Ga₅AlN₆ [Cm, #8], neutral V(N) (site 2 of 6), simulation box of 36 atoms | PBE | average outward displacement of the defect's nearest neighbors: -0.056 Å | maximum atomic displacement in the host lattice: 0.074 Å
SrAg₂(110) surface [Imma, #74], slab thickness = 4.1 Å | PBE | density of electronic states g(E) within roughly 0.2 eV on either side of the Fermi level: 0.348 states/eV per atom